Simulation summary

Q: What does HSE06 + SOC give for the InP–InxGa1−xAs (x = 0.75) heterointerface, pseudomorphic on InP(001)?
A: The conduction band offset E_c(second layer) − E_c(first layer) is -0.428 eV, the valence band offset E_v(first layer) − E_v(second layer) is -0.508 eV, the calculated bandgap of the first layer is 1.384 eV and the calculated bandgap of the second layer is 0.448 eV.

Q: What does r2SCAN+rVV10 with HSE06 band edges give for a R-3m CuRhO2(01-12)/I-43m Ca4Al6O13(100) heterostructure?
A: The valence band offset E_v(film) − E_v(substrate) is 2.15 eV and the conduction band offset E_c(film) − E_c(substrate) is -1.16 eV.

Task: estimate the r2SCAN with HSE06 band edges result for the SiGe(100)–ScNi2Ga interface (remark: this method failed its lab check).
Answer: Schottky barrier height for electrons 0.41 eV and Schottky barrier height for holes 0.63 eV

Task: estimate the r2SCAN result for the ZnO(10-10)–C49-TiSi2 interface.
Answer: interfacial energy γ -1.33 J/m^2

Q: What does r2SCAN+rVV10 give for C2/m Zn2V2O7(021) covered by Fm-3m TaN(100) (remark: this method failed a lab check: work of separation)?
A: The work of separation is 1.99 J/m^2.

Q: What does HSE06 + SOC give for the InxGa1−xAs (x = 0.8125)–In0.0625Al0.5625Ga0.375Sb heterointerface, pseudomorphic on InAs(001)?
A: The conduction band offset E_c(second layer) − E_c(first layer) is 1.316 eV, the valence band offset E_v(first layer) − E_v(second layer) is -0.371 eV, the calculated bandgap of the first layer is 0.262 eV and the calculated bandgap of the second layer is 1.207 eV.

Task: estimate the r2SCAN+rVV10 result for In(101) on ReB2(11−20) (rhenium diboride type).
Answer: work of separation 2.57 J/m^2, metal–substrate work of adhesion W_a (not exceeding 2σ_metal) 1.03 J/m^2, angle of contact 0 degrees and interface distance d_int 2.05 angstrom

Q: What does r2SCAN+rVV10 give for F-43m BN(110) covered by P-3m1 Ag2F(01-11) (remark: this method failed a lab check: work of separation)?
A: The work of separation is 0.96 J/m^2.

Q: What does r2SCAN+rVV10 with HSE06 band edges give for a R-3m Bi2Te2Se(0001)/P63/mmc BN(0001) heterostructure?
A: The valence band offset E_v(film) − E_v(substrate) is 1.37 eV.

Q: What does r2SCAN+rVV10 give for I41/amd MoB(001) on P-4m2 InGaP2(112) [zincblende (110)]?
A: The shortest interatomic distance across the interface is 1.94 angstrom and the interface dipole is 0.16 eV.

Task: estimate the r2SCAN+rVV10 result for I-42d CuAlTe2(110) covered by F-43m CdSe(110), lattice match 4.
Answer: work of separation 0.28 J/m^2, shortest interatomic distance across the interface 2.44 angstrom and interface dipole 0.09 eV

Q: What does r2SCAN+rVV10 with HSE06 band edges give for an I-42d AgAlSe2(101)/R3m InGaZnO4(11-20) heterostructure?
A: The valence band offset E_v(film) − E_v(substrate) is 1.79 eV and the conduction band offset E_c(film) − E_c(substrate) is 1.12 eV.